When Pb2GeSSe2 (I4mm) is calculated with GGA-PBEsol, the formation energy is -0.41 eV/atom.

When MgInAlTe4 (I-4) is calculated with PET-MAD-S 1.6 (machine-learned potential), the formation energy is -0.69 eV/atom.

When YScNi4Ga2 (P-6m2) is calculated with SevenNet-l3i5 (machine-learned potential), the formation energy is -0.58 eV/atom.

We ran HSE06 hybrid DFT on SrHfV2O8 (P-3m1) and found that its formation energy is -2.95 eV/atom.

When La2Ni3PdAs4 (C222) is calculated with r2SCAN meta-GGA, the formation energy is -0.91 eV/atom.

We ran PET-OMat-S (machine-learned potential) on Ti3Ga2 (R-3m) and found that its formation energy is -0.36 eV/atom.

We ran SCAN on In2SeI4 (I4/mmm) (remark: doubtful: it includes the strain energy of another functional's geometry) and found that its formation energy is -0.40 eV/atom.

We ran GGA-PBEsol on PtSi4C4Sn (P3m1) and found that its formation energy is -0.03 eV/atom.

When Li2BaCaP2 (P-3m1) is calculated with MS1, the formation energy is -1.08 eV/atom.

We ran r2SCAN meta-GGA on Be2Zn3S4Se (I-4m2) and found that its formation energy is -1.01 eV/atom.

When chalcopyrite CuGaSe2 is calculated with DFT-LDA, the formation energy is -0.46 eV/atom. Experiment gives it a formation enthalpy of -316.6 kJ/mol.

We ran DFT-LDA on Sc2AlN3 (P21/m) (remark: doubtful: it includes the strain energy of another functional's geometry) and found that its formation energy is -2.03 eV/atom.